When a bilayer of PtSSe (S-Pt-Se from the bottom) on H-MoTe2 in AbA CaB stacking (sites lettered from the bottom, anions in capitals, strained to a common lattice) is calculated with rev-vdW-DF2 with spin-orbit coupling (remark: not checked against measurements), the valence band maximum relative to the vacuum above (at K) is -4.677 eV, the share of the valence band maximum on layer 1 from the bottom is 94 %, the share of the valence band maximum on layer 2 from the bottom is 6 %, the conduction band minimum relative to the vacuum above (at 0.73 of the way from Γ to K) is -4.398 eV, the share of the conduction band minimum on layer 1 from the bottom is 5 % and the share of the conduction band minimum on layer 2 from the bottom is 95 %. When the coincidence interface of Ir(111) with Si-terminated 3C-SiC(111) (periodic interface cell with 4:3 surface cells, 30° between the lattices, SiC strain 1.9% × 1.9%) is calculated with r2SCAN+rVV10 (remark: the same calculation in r2SCAN missed its lab check; an idealized interface), the work of adhesion is 5.03 J/m².